| Crystal | Theory | Remark | Result |
|---|---|---|---|
| cubic InAs(110)/antiperovskite Sr3BiN(110) stack | r2SCAN+rVV10 | - | ideal work of separation 0.604 J/m^2; shortest film–substrate distance 3.05 Å; interface dipole barrier 2.11 eV |
| cubic SrTe(100)/trigonal Pr2O3(0001) heterointerface | r2SCAN+rVV10 with HSE06 band edges | 4f levels left out | valence band offset (SrTe relative to Pr2O3) 2.31 eV; conduction band offset (SrTe relative to Pr2O3) -0.692 eV |